When ordered CdS0.5Se0.5 [P4/mmm] (-1.6% axial strain in the [001] direction) is calculated with r²SCAN+D4, the lowest zone-centre optic mode frequency (negative when imaginary) is 38.08 cm^-1.
We ran rev-vdW-DF2 on BN [Fmm2] (at 4 GPa) and found that its lowest zone-centre optic mode frequency (negative when imaginary) is 726.6 cm^-1.
When ZrVN2 [P-3m1] is calculated with PBEsol, the lowest zone-centre optic mode frequency (negative when imaginary) is 183.8 cm^-1.
When NiSe [P6_3mc] is calculated with PBE, the lowest zone-centre optic mode frequency (negative when imaginary) is 54.29 cm^-1.
We ran PET-OMat-S (machine-learned potential) on SnHfS4 [P2_1/m] (with the lattice vectors of HfTiS4) and found that its lowest zone-centre optic mode frequency (negative when imaginary) is 35.60 cm^-1.
When α-Li3N (+0.5% axial strain in the [0001] direction) is calculated with PBEsol (remark: doubtful), the lowest zone-centre optic mode frequency (negative when imaginary) is -98.27 cm^-1, the ε∞ (isotropic average) is 5.987 and the static refractive index n(0) averaged over directions is 2.447. Experimentally, unstrained Li3N (P6/mmm) has a refractive index of 2.12 (at 589 nm).
When Bi2LiKO6 [R32] (with the lattice vectors of KLiNb2O6) is calculated with SevenNet-l3i5 (machine-learned potential), the lowest zone-centre optic mode frequency (negative when imaginary) is -200.4 cm^-1.
We ran PBE on In2CTe [R3m] ((0001) biaxial strain, ε∥ = +2%, ε⊥ = 0) and found that its lowest zone-centre optic mode frequency (negative when imaginary) is 55.45 cm^-1.
When GeSi9 [Imm2] is calculated with PET-OMAD-S (machine-learned potential), the lowest zone-centre optic mode frequency (negative when imaginary) is 92.49 cm^-1.
When Zr2Hf2CN3 [Imm2] is calculated with PET-OMAD-S (machine-learned potential), the lowest zone-centre optic mode frequency (negative when imaginary) is 146.6 cm^-1.
We ran EAM (force field) on Ti2NiCu [P21/m] and found that its lowest zone-centre optic mode frequency (negative when imaginary) is 100.3 cm^-1.
When ZrTiO4 [C2/m] (+0.75% biaxial strain in the (010) plane) is calculated with PET-OMat-S (machine-learned potential), the lowest zone-centre optic mode frequency (negative when imaginary) is 100.9 cm^-1.
When AlIn2P2Sb [Imm2] is calculated with r²SCAN, the lowest zone-centre optic mode frequency (negative when imaginary) is 55.19 cm^-1.
We ran r²SCAN on Pt2ThSi2 [P4/nmm] ((001) biaxial strain, ε∥ = -3%, ε⊥ = 0) and found that its lowest zone-centre optic mode frequency (negative when imaginary) is 83.71 cm^-1.
We ran rigid-ion Morse (force field) on Mg6ZnO7 [C2/m] and found that its lowest zone-centre optic mode frequency (negative when imaginary) is 142.6 cm^-1.
We ran MACE-MPA-0 (machine-learned potential) on Pd4HfSi [Pmmn] and found that its lowest zone-centre optic mode frequency (negative when imaginary) is -111.3 cm^-1.
We ran SevenNet-l3i5 (machine-learned potential) on Hf2LaKO6 [Amm2] and found that its lowest zone-centre optic mode frequency (negative when imaginary) is -27.79 cm^-1.
We ran PBEsol on GaZnAlO4 [R3m] and found that its lowest zone-centre optic mode frequency (negative when imaginary) is 101.3 cm^-1.
We ran PW91 on β-MoGe2 [I4/mmm] and found that its lowest zone-centre optic mode frequency (negative when imaginary) is 180.2 cm^-1.
We ran PBEsol on half-Heusler NiMnSb [F-43m] and found that its lowest zone-centre optic mode frequency (negative when imaginary) is 185.7 cm^-1.
We ran PBEsol on BiAgO2 [P4mm] (at 1.5 GPa) and found that its lowest zone-centre optic mode frequency (negative when imaginary) is 97.20 cm^-1.
When Be [P6_3/mmc] (at 16 GPa) is calculated with PET-OMAD-S (machine-learned potential), the lowest zone-centre optic mode frequency (negative when imaginary) is 511.5 cm^-1.
When ordered InTe0.5S0.5 [Ima2] is calculated with PET-MAD-S 1.6 (machine-learned potential), the lowest zone-centre optic mode frequency (negative when imaginary) is -36.60 cm^-1.
When β-AuTi3 [Pm-3n] is calculated with EAM (force field), the lowest zone-centre optic mode frequency (negative when imaginary) is 55.65 cm^-1.